DFT results

rhombohedral B1 Ga1 P2 [No. 160], (0001) plane strained biaxially by +1.6% by r2SCAN+D3(BJ) => directionally averaged hole effective mass (harmonic mean) 0.252 m_0
HfZrS4 [P-3m1], -3% uniaxial strain along [1-100] by PBE+D3(BJ) => directionally averaged hole effective mass (harmonic mean) 0.485 m_0, total energy per atom referenced to zero strain 8.899 meV/atom, uniaxial stress (+ tensile, − compressive) -4.249 GPa
monoclinic Pt1 S4 Zr1 [No. 10], uniaxial strain ∥ [010]: +2%, transverse dimensions constant by PBE+D3(BJ) => directionally averaged hole effective mass (harmonic mean) 0.532 m_0, total energy per atom referenced to zero strain 3.857 meV/atom, uniaxial stress (+ tensile, − compressive) 3.207 GPa
monoclinic Mg1 O6 Zn5 [No. 8], uniaxial strain ε = +2.4% along [100] by DFT-PBE => directionally averaged hole effective mass (harmonic mean) 0.578 m_0, total energy per atom referenced to zero strain 2.322 meV/atom, uniaxial stress (+ tensile, − compressive) 2.877 GPa
MgGeO2 [P4/nmm] by vdW-DF-cx => directionally averaged hole effective mass (harmonic mean) 1.233 m_0
trigonal Pb3 S1 Se5 Zn3 [No. 156] by DFT-PBE (remark: doubtful: the gap is so narrow that the bands may be inverted) => directionally averaged hole effective mass (harmonic mean) 1.143 m_0
orthorhombic Al1 Ga2 N3 [No. 71], uniaxial strain ε = +1% along [001] by DFT (LDA) => directionally averaged hole effective mass (harmonic mean) 0.597 m_0, total energy per atom referenced to zero strain 1.188 meV/atom, uniaxial stress (+ tensile, − compressive) 4.385 GPa
HfTiO4 [I-4m2], +2.4% biaxial strain in the (001) plane by DFT-PBEsol => directionally averaged hole effective mass (harmonic mean) 2.132 m_0, total energy per atom referenced to zero strain 12.62 meV/atom, mean in-plane stress σ∥ (positive = tensile) 6.907 GPa